RPBE on r2SCAN geometries gives Mg in solid solution in Ta2N (P-31m) (rich limits from the elemental reference phases or the onset of spontaneous vacancy formation, neglecting secondary compound phases) (remark: the same calculation in r2SCAN missed its lab check) a Ta-rich equilibrium activation enthalpy of diffusion via V_Ta, with its most stable site as the zero of energy of 5.84 eV and an equilibrium activation energy for diffusion by the Ta vacancy mechanism, relative to its most stable site (N-rich limit) of 4.66 eV.